Simulation summary

Q: What does r2SCAN meta-GGA give for the V-Ru-Pt compound V<sub>2</sub>RuPt (space group Cmmm, No. 65)?
A: The logarithmic derivative of the magnetic moment with respect to volume is 6.53 and the bulk modulus is 244 GPa.

Task: estimate the r2SCAN meta-GGA result for the manganese iron ruthenium germanide MnFeRuGe (space group F-43m, No. 216).
Answer: logarithmic derivative of the magnetic moment with respect to volume 1.76 and bulk modulus 156 GPa